crystal & symmetry & case & functional & remark & CBM effective mass [mₑ] & experimental value \\
\hline
tetragonal Cs2AgYCl6 & P4/mmm & - & PBEsol & - & 0.70 & - \\
Bi2S3 & - & 2D sheet, ε_xx = +6%, other strain components zero, x ∥ shortest lattice vector & PBE+D3 & - & 0.15 & - \\
triclinic Li2H6SeSO10 & P1 & -0.8% (010) biaxial strain & r2SCAN+D3(BJ)-ATM & doubtful: this method may have relaxed the cell to another structure than the given one & 0.84 & - \\
monoclinic ordered Hf0.5Zr0.25Ti0.25O2 & Cm & pressure: 8 GPa & PBEsol & - & 0.92 & - \\
monoclinic GeC3O8 & C2 & ε_biax = +4.5% in the (001) plane, all other strains zero & PBEsol & - & 0.93 & - \\
hexagonal SiC & P63/mmc & at the lattice parameters of GeC & rev-vdW-DF2 & - & 0.14 & unstrained SiC (phase not stated): electron mass 0.6 m_e \\
YScAl2N4 & Pmm2 & -1.5% uniaxial strain along [100] & LDA & - & 0.33 & - \\
Mg2Zn2STe3 & Pmm2 & - & r2SCAN & - & 0.19 & - \\
BaCaTi2O6 & Amm2 & - & PBE & doubtful & 0.75 & - \\
Ge3SiO8 & C2 & +2% biaxial strain in the (001) plane & GLLB-SC & - & 0.57 & - \\
orthorhombic ordered In0.5Al0.5P0.75Sb0.25 & Amm2 & chemically ordered, Ima2 & PW91 & - & 0.12 & - \\
orthorhombic GaVO4 & Cmmm & - & PBEsol & - & 0.68 & - \\
Ga3AlN4 & Amm2 & +2% uniaxial strain along [010], other dimensions held & PBEsol & - & 0.19 & - \\
MgGeO2 & P4/nmm & - & vdW-DF-cx & - & 0.45 & - \\
Sr2TiSnO6 & I4/m & at 6 GPa & r2SCAN & doubtful & 0.77 & - \\
monoclinic Ti3SnO8 & C2/m & +1.2% (001) biaxial strain & LDA & - & 0.71 & - \\
rhombohedral Tl4Cl7 & R-3m & pressure: 4 GPa & PBEsol & - & 0.31 & - \\
monoclinic ordered GeS0.125Se0.875 & Pm & ε_biax = +3% in the (001) plane, all other strains zero & PBE & - & 0.26 & - \\
monoclinic ScAl3O6 & Cm & at the lattice parameters of ScGa3O6 & mBJ & doubtful & 1.94 & - \\
hexagonal Li3Bi & P63/mmc & -1.6% [0001] uniaxial strain & GLLB-SC & - & 0.30 & - \\
monoclinic ordered In0.25Ga0.5Al0.25As & Pm & - & PBEsol & - & 0.04 & - \\
trigonal Ca2NF & P-3m1 & - & PBE & - & 0.36 & - \\
trigonal ordered Sc0.5Ga0.5N & P3m1 & - & PBEsol+SOC & - & 0.21 & - \\
MgZn3S3Se & Pm & - & GLLB-SC & - & 0.20 & - \\
Cd2MgS2Se & Imm2 & - & PBE & doubtful: the cell isn't fully relaxed & 0.15 & - \\
Si2P2O & Cmc21 & - & PBEsol & - & 0.42 & - \\
trigonal LaScO3 & P3m1 & - & PBEsol & - & 1.02 & - \\
B2S2Te & I41md & at 1.5 GPa & PBE & - & 1.04 & - \\
La3YO6 & Pm & - & BLYP & doubtful & 1.81 & - \\
monoclinic ordered Hf0.25Zr0.25Ti0.5O2 & Pm & uniaxial [001] strain of +2%, laterally clamped & PBEsol & - & 1.03 & - \\
cubic Ag3YBr6 & Fm-3m & - & r2SCAN & - & 0.37 & - \\
trigonal ordered InAg2Cl2.5Br0.5 & P3m1 & - & PBE & - & 0.41 & - \\